Simulation summary

Formula; Space group; System; Theory; Remark; Result
BaAuSn3; I4mm; (100) surface, 7.5 Å film; HSE12+SOC; -; calculated band gap 0.00 eV
hafnium chromium silicide (Hf2CrSi2); P4/mbm; (1 0 0) face, 9.6 Å thick; GGA-PBEsol; -; net magnetic moment 0.34 μB per atom
half-Heusler GaLiSi(1 1 0) surface; -; 4.1 Å thick; r2SCAN+D3(BJ)-ATM+SOC; doubtful: it includes the strain energy of another functional's geometry; surface energy 0.99 J/m²
Ti6NO2; P-31m; (11-20) surface, 10.2 Å film; r2SCAN+D3(BJ); -; work function 3.54 eV
intermetallic Ba4Pb2Bi5; P2/m; -; PET-OMat-S (machine-learned potential); -; formation energy -0.63 eV per atom
Mg3Cd2HgTe6; Cm; -; LAK; -; "calculated widest gap near the Fermi level 1.503 eV; calculated gap between filled and empty levels 1.503 eV"
RhBr3; C2/m; -; HSE06+D3; -; calculated band gap 2.62 eV
intermetallic Nb3W; P4/mmm; -; r²SCAN; -; "lattice constant a 4.617 Å; lattice constant c 3.253 Å; density 11.08 g/cm³; mean distance to the nearest neighbour 2.824 Å; mean distance from W to its 8 nearest neighbours 2.824 Å"
HfTa5Mn6; Cmmm; (010) surface, 6.5 Å film; GGA-PBEsol; -; "mean distance to the nearest neighbour 2.593 Å; distance between the film's outermost nuclei 4.362 Å; shortest distance between two atoms 2.553 Å"
HfTa2Ge2; P4/mbm; (100) surface, 3.5 Å film; HSE; -; work function 4.51 eV
lanthanum yttrium arsenide (La5YAs6); C2/m; (0 1 0) face, 19.3 Å thick; GGA-PBEsol; -; work function 3.32 eV
intermetallic CrCuAl(1 1 0) surface; P4/nmm; 8.3 Å thick; SevenNet-l3i5 (machine-learned potential); -; surface energy 1.70 J/m²
iron arsenide (FeAs4); C2/m; Se replacing As (next to 3 As and 1 Fe), 1-in-24 replacement; HSE; -; substitution energy 1.05 eV
CoPtF6; P-31c; -; r2SCAN+SOC; -; "calculated widest gap near the Fermi level 1.191 eV; calculated gap between filled and empty levels 1.191 eV"
tantalum titanium carbide (Ta3Ti2C5); R-3m; neutral Ta-on-Ti antisite, calculated in a cell of 40 atoms; r²SCAN; -; density of states within about 0.4 eV of the Fermi level 0.284 states/eV per atom
CdGeNa2O4; I-4; neutral Ge-on-Cd antisite, vs. pure elements, 40 atoms/cell; LDA; doubtful: it includes the strain energy of another functional's geometry; formation energy 0.60 eV